MoN2 (P6_3/mmc, no. 194)
functional: HSE06
computed band gap: 1.58 eV

Sr2Au3Ga (Pmm2)
functional: r²SCAN
computed band gap: 0.00 eV

KTl(BH4)2 (R-3m, no. 166)
functional: r²SCAN
computed band gap: 4.77 eV